[HSE06] hexagonal GaN, Fe in an interstitial position, charge +3, spin 5/2, about C3v symmetry, nucleus: Ga with 4 N at 1.93 to 2.05 Å, 3.99 Å from the atom with the most spin, mean of 3 alike (remark: the isotropic part lacks core polarization): ⁶⁹Ga isotropic hyperfine coupling = 9.46 MHz, anisotropic part (A∥ − a_iso)/2 of the ⁶⁹Ga hyperfine interaction = 1.92 MHz
[PBEsol on HSE06 geometries] β-Ga₂O₃ [C2/m], Ga-site Cr, charge +2, spin 1/2, on the Ga site with 4 O at a mean 1.84 Å, about Cs symmetry, nucleus: Ga with 4 O at 1.82 to 1.92 Å, 3.06 Å from the atom with the most spin, mean of 2 alike (remark: the isotropic part lacks core polarization): ⁶⁹Ga isotropic hyperfine coupling = 67.2 MHz, anisotropic part (A∥ − a_iso)/2 of the ⁶⁹Ga hyperfine interaction = 4.00 MHz